formula; symmetry; system; functional; remark; result
non-crystalline In–Ga–Zn oxide with [In]:[Ga]:[Zn] = 1:3:2; -; "Zn atom (bonded to 4 O; 3.67 Å from the defect) at an O vacancy with one H 2.5 Å away (charge -1; as H on metal; the missing O was bonded to 2 In, 1 Ga and 1 Zn; the metals nearest to the vacant site are In at 1.8 Å, In at 1.9 Å, Ga at 2.3 Å, Zn at 2.5 Å and Zn at 3.7 Å)"; r2SCAN; "such values missed their lab check; a learned potential made the glass; metals trap two of the electrons, and in HSE06 such forms are almost never as stable as charge +1"; "⁶⁷Zn quadrupolar coupling constant C_Q 21.5 MHz; η (EFG) 0.79"
A-lanthana; -; Hf–O complex (Hf_La–O_i), in its lowest form at each charge; HSE06; "the supercell may bias an open shell's anisotropy; not checked against measurements"; "change in formation energy per unit tensile biaxial strain in the (001) plane for charge state +2 with the Fermi level at the valence band maximum 34 meV/%; lowest slope of formation energy vs. tensile strain among defect orientations, uniaxial stress along [100], charge +2, Fermi level at the valence band maximum -22 meV/%; maximum strain derivative of the defect formation energy over orientations, uniaxial tension along [100], charge state +2, Fermi level at the VBM 59 meV/%"
bare W(110) surface; -; "surface W atom (bonded to 10 W, and to C and In of the adsorbate; level with the adsorbate-free surface's top heavy atom) beside the adsorbed product of the step InMe3 → InMe2* + Me*, coverage 0.88 per nm²"; RPBE ΔSCF on r²SCAN+rVV10 geometries; "its lab check passed, but had no case like this; the product may have lower forms"; "W 4f7/2 core-level binding energy (CLBE, Fermi-level reference, aligned to one measured peak) 31.25 eV; ΔBE(W 4f7/2) vs. the substrate peak -0.14 eV"
4H-silicon carbide; P63mc; Ga–Mg complex (Ga_Si–Mg_Si), 4H polytype, charge -1, spin 1, on the hexagonal site of Si and the quasi-cubic site of Si, about C1 symmetry, nucleus: Si with 4 C at 1.85 to 1.89 Å, 3.76 Å from the atom with the most spin; PBEsol on HSE06 geometries; "the ground state is unsure; the isotropic part lacks core polarization"; "²⁹Si isotropic hyperfine coupling constant 8.42 MHz; A_dip(²⁹Si) (A∥ = A_iso + 2A_dip) 0.09 MHz"
zinc telluride; F-43m; P replacing Te (P_Te), charge -1, no free-carrier scattering, 1e20 defects/cm³; HSE06 (partly with r²SCAN force constants) + T-matrix and Boltzmann transport; the same calculation in r2SCAN missed its lab check on dopants that give free carriers; "average phonon-defect relaxation rate 1/τ at 0.5 THz, mass mismatch only 0.049 ns⁻¹; average phonon-defect relaxation rate 1/τ at 1 THz, mass mismatch only 0.90 ns⁻¹; average phonon-defect relaxation rate 1/τ at 1.5 THz, mass mismatch only 6.9 ns⁻¹; average phonon-defect relaxation rate 1/τ at 2 THz, mass mismatch only 25 ns⁻¹"
non-crystalline In–Ga–Zn oxide with [In]:[Ga]:[Zn] = 5:1:3; -; "Zn atom (bonded to 3 O; to 4 O without the defect; 1.70 Å from the defect) at an O vacancy with one H 3.0 Å away (charge -1; as H on metal; the missing O was bonded to 1 Ga and 2 Zn; the metals nearest to the vacant site are Ga at 1.6 Å, Zn at 1.7 Å, Zn at 2.0 Å, Zn at 3.0 Å and Zn at 3.2 Å)"; r2SCAN; "such values missed their lab check; a learned potential made the glass; it may ionize in a larger cell; metals trap two of the electrons, and in HSE06 such forms are almost never as stable as charge +1"; "⁶⁷Zn quadrupolar coupling constant C_Q -10.2 MHz; η (EFG) 0.06"
amorphous InGaZnO4; -; "O atom (bonded to 1 In and 2 Ga; 3.49 Å from the defect) at interstitial H (charge +1; as a hydroxyl; nearest metals Ga at 2.5 Å, Ga at 2.5 Å, In at 2.8 Å, In at 2.8 Å and Ga at 3.2 Å)"; r2SCAN; "such values missed their lab check; a learned potential made the glass; includes a lasting rearrangement of the glass"; "C_Q(¹⁷O) 3.45 MHz; η (EFG) 0.76"
clean platinum (111) surface; -; ordered monolayer of the phosphonic acid C12H27O3P (R-PO(OH)2 → RPO3* + H2, R = dodecyl); rev-vdW-DF2; this kind of calculation missed its lab check; grafting density σ with minimum energy per molecule (σ = 3.75, 4.28 or 5) 4.28 molecules/nm²
16-formula-unit anatase TiO2 cell containing 1 La_Ti and 1 Cl_O; -; lowest arrangement found, stress-free, space group P1, the ideal anatase cell's axes a ≤ b; PBEsol on r²SCAN+rVV10 geometries; this method missed its lab check; "electronic dielectric constant along a 6.08; clamped-ion permittivity along the b axis 5.88; optical permittivity ε_∞ along c 5.56"
gaseous TeMePh; -; name: methyl(phenyl)tellurium; ωB97X-D3(BJ); -; "Hirshfeld charge q(Te) 0.09 e; Hirshfeld (stockholder) charge of the coordinated methyl group -0.01 e; Hirshfeld group charge of Ph -0.07 e"
formation of RhH(Me-amd)(GeH3)(CO)2 from Rh(Me-amd)(CO)2 and GeH4 by gas-phase oxidative addition; -; Me-amd: N,N'-dimethylacetamidinate; ωB97X-D3(BJ); -; "entropy of the singlet transition state relative to the separated reactants at 298 K and 1 bar -145.6 J/(mol K); ZPE contribution to ΔH‡ relative to the separated reactants on the singlet surface 2.3 kJ mol⁻¹"
sphalerite-type cadmium telluride; -; Sb replacing Te (Sb_Te); r²SCAN+rVV10; -; Bader charge of the Sb atom in charge state -1 -0.49 e
Mo; Im-3m; Cu-S pair (Cu on Mo's site and S on Mo's site), 108-site supercell; PBEsol on rescaled r²SCAN geometries; "not checked against measurements; only an order of magnitude, with no vibrational entropy"; "log₁₀ K_eq for the pairing reaction X + Y ⇌ XY at 100 °C (dilute limit, concentrations normalized per host atom) 3.8; log₁₀ K_eq for the pairing reaction X + Y ⇌ XY at 400 °C (dilute limit, concentrations normalized per host atom) 2.1"
diamond cubic silicon; Fd-3m; Au–B complex (Au_Si–B_Si), in its lowest form at each charge; HSE06; -; "relaxation volume of the defect with charge +1, electron chemical potential at the VBM -14.6 Å3; defect relaxation volume in charge state +1 at E_F = E_CBM -17.4 Å3; change in formation energy per unit tensile biaxial strain in the (001) plane for charge state +1 with the Fermi level at the valence band maximum 112 meV/%; lowest slope of formation energy vs. tensile strain among defect orientations, uniaxial stress along [110], charge +1, Fermi level at the valence band maximum 17 meV/%; maximum strain derivative of the defect formation energy over orientations, uniaxial tension along [110], charge state +1, Fermi level at the VBM 88 meV/%"
gas-phase dissociative ionization e⁻ + BMe2(NC4H8) → BMe2⁺ + NC4H8 + 2 e⁻; -; ligand: pyrrolidino; ωB97M-V//ωB97X-D3(BJ); not checked against measurements; 0 K thermochemical threshold energy 11.23 eV
the reaction PtCl2(CO)2* → PtCl2(CO)* + CO* on Si-terminated PtSi(011) (axes b < a < c) precovered with 15.8 Si per nm²; -; 1.58 nm² cell; rev-vdW-DF2; "this method missed its lab check on clean surfaces' barriers; the search may have missed a lower arrangement of the layer; only an estimate, as no saddle converged"; apparent activation barrier, referenced to the gas-phase reactant -1.01 eV
non-crystalline In–Ga–Zn oxide with [In]:[Ga]:[Zn] = 1:1:4; -; "O atom (of a hydroxyl; neighbours Zn at 1.99 Å (which has 4 O), In at 2.17 Å (6 O), Ga at 2.27 Å (5 O); H at 0.982 Å; 0.98 Å from the defect) at interstitial H (charge +1; as a hydroxyl; nearest metals Zn at 2.3 Å, Ga at 2.6 Å, Ga at 2.7 Å, In at 2.9 Å and Zn at 2.9 Å), 1 eV broadening, energy scale calibrated to ZnO's measured peak"; r²SCAN with a full core hole; "such values missed their lab check; a learned potential made the glass"; "O K-edge XANES onset energy at σ = 0.25 Mb 533.71 eV; center of mass of the O K-edge XAS spectrum between 528 and 548 eV 539.42 eV; energy position of peak 1 of 3 in the O K-edge X-ray absorption near-edge structure 536.1 eV; absorption peak position E_peak at the O K edge (peak 2 of 3) 538.5 eV; O K-edge XAS peak energy E_peak (3rd of 3) 543.1 eV"
silicon-doped AlP (F-43m) with a dopant concentration of 3.8×10²⁰ atoms/cm³ (1.56% of the aluminum replaced); -; periodic array of neutral dopants, at the undoped r2SCAN lattice, no spin-orbit coupling; TASK on r²SCAN geometries; not checked against measurements; electron Fermi energy (E_F − E_c) with the donors replaced by host atoms and their electrons compensated by jellium 0.247 eV
reaction Ru(hfac)2(CO)2* → Ru(CF3C(O)CC(CF3)O)(hfac)(CO)2* + H* on Ru(0001) precovered with 3.8 CO per nm²; -; 1.59 nm² cell, hfac: hexafluoroacetylacetonate; harmonic transition-state theory on r²SCAN+rVV10//rev-vdW-DF2; "the same calculation in rev-vdW-DF2 missed its lab check on clean surfaces' barriers; the barrier may be too high, as the path starts above the reactants' lowest state; any barrier to entering the layer is left out; may be too fast, as any rise to the separated fragments isn't counted"; log10 of the probability of reaction per impinging gas molecule at 300 °C, provided the layer does not block it 0.0
a-Ga-Zn-O (cation ratio Ga:Zn = 1:5); -; "O atom (of a hydroxyl; neighbours Ga at 1.93 Å (which has 4 O), Zn at 2.07 Å (4 O), Zn at 2.31 Å (5 O); H at 0.969 Å; 0.97 Å from the defect) at interstitial H (charge +1; as a hydroxyl; nearest metals Ga at 2.5 Å, Zn at 2.6 Å, Zn at 2.9 Å, Zn at 2.9 Å and Zn at 3.0 Å)"; LAK ΔSCF on r²SCAN geometries; "a learned potential made the glass; without the cell's charged background, about 0.2 eV higher per unit of positive charge"; E_B(O 1s) − ⟨E_B(O 1s, defect-free film)⟩ 2.37 eV
bare Cu(100) surface; -; "Cl atom (in Cl2HSi; bonded to Si) of reacted SiHCl3 (split into Cl2HSi (on Cu) and Cl (on Cu)), coverage 0.99 per nm²"; PBEsol ΔSCF on r²SCAN+rVV10 geometries; "its lab check passed, but had no case like this; other products may be lower"; Cl 2p3/2 core-level binding energy (CLBE, Fermi-level reference, aligned to one measured peak) 198.98 eV
monoclinic ZrO2; P21/c; Li on Zr's site, charge -3, C1 symmetry; PBEsol at r²SCAN's lattice; -; d_min(Li–O) at the defect 1.945 Å
a-In-Zn-O (cation ratio In:Zn = 1:5); -; "O atom (bonded to 1 In and 3 Zn; 3.41 Å from the defect) at an O vacancy holding one H (charge +1; as H on metal; the missing O was bonded to 1 In and 3 Zn; nearest metals Zn at 2.1 Å, Zn at 2.2 Å, Zn at 2.4 Å, In at 2.4 Å and Zn at 3.1 Å)"; LAK on r²SCAN geometries; "such values missed their lab check; a learned potential made the glass"; C_Q(¹⁷O) 2.88 MHz
MgO; Fm-3m; Os on Mg's site, charge -1, spin 1/2, about D4h symmetry, nucleus: Os with 6 O at 2.19 to 2.43 Å, part of the defect and with the most spin; DD-PBE0 on HSE06 geometries; "transition-metal guests' couplings missed their lab check; much of the isotropic part may be the PAW potential's error; the PAW potential made test molecules' isotropic parts too large; the orbital term is left out, and may be large; the isotropic part lacks core polarization"; isotropic part of the ¹⁸⁹Os hyperfine tensor 749 MHz